Calculated properties

We ran r²SCAN on r²SCAN+rVV10 geometries on a vacuum-separated ZrO₂ (111) slab containing 3 cation layers and constructed from the monoclinic structure (space group P21/c) (adsorbate density 4 H₂O/49 Å² on each face) (remark: not checked against measurements) and found that its ΔE vs. bulk m-phase (P21/c) and free H₂O at 0 K is -102.5 meV per cation.
We ran PBEsol on r²SCAN+rVV10 geometries on a free-standing (100) film of 6 cation layers cut from antipolar orthorhombic (Pbca) HfO2 (indexed on a 10.0 × 5.2 × 5.0 Å cell, with 1 H2O taken up on each face per 26 Å² cell) (remark: not checked against measurements) and found that its ΔE vs. bulk m-phase (P21/c) and free H₂O at 0 K is 256.2 meV per cation and its E(parent bulk) − E(monoclinic P21/c bulk) is 42.3 meV per cation.